First-principles data

According to ωB97X-D3(BJ), gaseous PtCl3⁻ (singlet, anion of: platinum trichloride) has a zero-point energy E_ZP of 0.088 eV.

At the harmonic transition-state theory on rev-vdW-DF2 level, the reaction AlH2(acac)* → AlH(acac)* + H* on Cu(111) (acac: acetylacetonate) (remark: this method missed its lab check on barriers; the saddle is mainly another motion than the bond's breaking; further bonds break past the saddle) shows a log10(k_1/s⁻¹), forward step, T = 200 °C of 12.1, a log10(k_1/s⁻¹), forward step, T = 300 °C of 12.4, a log10(k_1/s⁻¹), forward step, T = 400 °C of 12.6, a log10(k_rev/s⁻¹) at 300 °C, per site at unit coverages of 10.2 and a log10 of the fraction of gas-phase collisions with the surface that lead to reaction at 300 °C of 0.0.

According to ωB97X-D3(BJ), the saddle point of the gas-phase CH₃CH₂SH + SiH(OSiH₃)₃ → H₂ + Si(OSiH₃)₃(SCH₂CH₃) reaction (singlet path; second reactant: a molecular model of a hydride; surface modeled: silica) has an interatomic distance R(H-S) of the cleaving bond of 1.52 Å, a Mayer bond order for the H-S bond being cleaved of 0.55, an interatomic distance R(Si-H) of the cleaving bond of 1.65 Å, a Mayer bond order for the Si-H bond being cleaved of 0.56, a hydrogen–hydrogen separation in the developing bond of 1.14 Å and a Mayer bond order (MBO) of the H–H bond being formed of 0.28.

According to r2SCAN+rVV10, a surface O atom (bonded to 3 Ti, and to Hf of the adsorbate; 1.1 Å below the adsorbate-free surface's top heavy atom) beside the adsorbed product of the step HfCl4 → HfCl3* + Cl* on bare rutile TiO2(110) (coverage 0.87 per nm²) (remark: the product may have lower forms) has a smallest bonded O–Ti distance of 1.98 Å, a max. O-Ti bond distance of 2.19 Å and a distance from surface O to the bonded Hf atom of the adsorbate of 2.32 Å.

According to ωB97M-V/C-PCM//B3LYP-D4, the aqueous cleavage of the Sn-O bond of Sn(OH)3-OSi(OH)3 (a cluster model of a silicate of Sn) by water (3 further explicit waters, in pure water, hydrolysis) (remark: this method missed its lab check; the change with temperature is unreliable; rough, as its top isn't a saddle; the metal has fewer neighbors than in many solids, so may react far more easily than its film; the metal may hold too few waters; ωB97M-V's barriers on metals are below measured ones; forms with a further bridge, which can be much lower, were left out) has a log10 of the per-bond transition state theory rate in s⁻¹ at 80 °C in pure H2O of 5.0 and a log10 of the per-bond transition state theory rate in s⁻¹ at 160 °C in pure H2O of 6.2.

At the r²SCAN level, polar orthorhombic (Pca21) Hf0.5Zr0.5O2 with Si on 6.25% of the cation sites ((001) film at -2% biaxial strain, one quasi-random Hf15Zr15Si2O64 cell, single domain, axis 1 the long one and 3 along the polarization as counted from fluorite) (remark: not checked against measurements) shows an elastic constant C44 of 80 GPa, an elastic constant C55 of 42 GPa and an elastic constant C66 of 110 GPa.

At the transition-state theory on HSE06-D3(BJ)//r2SCAN+rVV10 level, the etch step (*Si)3SiH + H2O(g) + H2O(g) → (*Si)2SiH(OH) + *SiH + H2O(g) (H2O breaking the Si-Si back bond, with a second H2O as the proton's relay) on Si(111) capped by a monolayer of H, one on each topmost Si (1.15 nm² cell) (remark: r2SCAN+rVV10 missed its lab check on barriers) shows a lg(k/s⁻¹) at 25 °C, reactant already adsorbed of -28.2, a lg(k/s⁻¹) at 250 °C, reactant already adsorbed of -12.0 and a lg(k/s⁻¹) at 600 °C, reactant already adsorbed of -3.5.

At the r2SCAN+rVV10 level, gaseous GaF2(CH3) shows a dimerization energy per dimer, negative if bound of -1.89 eV.

At the transition-state theory on r2SCAN+rVV10 level, the reaction Ru(tmm)(CO)3 → Ru(tmm)(CO)2* + CO (Ru(tmm)(CO)3 = tricarbonyl(trimethylenemethane)ruthenium) at a full inhibitor layer of bis(dimethylamino)dimethylsilane (bound by SiMe2(NMe2)2 + H* → SiC4H12N* + C2H7N; 2.0 per nm²), less one molecule per cell, on β-Si₃N₄(0001) with 6.0 OH/nm² and 6.0 NH/nm² (1.50 nm² cell, gas at 10 Pa) (remark: not checked against measurements; the reference layer relaxed to a lower form; the slab has a lower form; with estimated vibrations) shows a log10 of the net rate per site in s⁻¹ at 150 °C, ignoring competing reactions of -12.5, a log10 of the net rate per site in s⁻¹ at 250 °C, ignoring competing reactions of -10.1 and a log10 of the net rate per site in s⁻¹ at 350 °C, ignoring competing reactions of -8.5.

At the DD-PBE0 level, interstitial O in amorphous In-Ga-Zn-O with an In:Ga:Zn atomic ratio of 3:2:1 (at a site where it rests at charge 0 as a peroxide ion, with O bonded to In at 2.11 Å, In at 2.34 Å, In at 2.56 Å, and O bonded to In at 2.17 Å, In at 2.26 Å, In at 2.31 Å, Fermi level at the conduction band minimum, against ½O2) (remark: a learned potential made the glass; not checked against measurements, and a related check on crystals missed; one site in one model; includes a lasting rearrangement of the glass) shows an E_form, charge state -2 of -1.58 eV.

According to RPBE, O diffusion along the coincidence interface of Mo(110) with Ti-terminated TiN(111) (matched at 14:13 surface cells, rotated by 0.8°, TiN strained by 0.2% and -2.7%) (remark: the same calculation in r2SCAN missed its lab check; an idealized interface) has an E_m(O_i) along [1̄11] of 1.55 eV and an E_m(O_i) along [11̄2] of 1.55 eV.

At the r²SCAN level, Hg on Si's site in 4H-SiC in P63mc (on the hexagonal site of Si, net spin 3 μB at charge +1 and 2 μB at charge 0) shows a mass-weighted displacement ΔQ between charge states +1 and 0 of 0.98 amu^½ Å and a largest atomic displacement between the +1 and 0 charge states of 0.06 Å.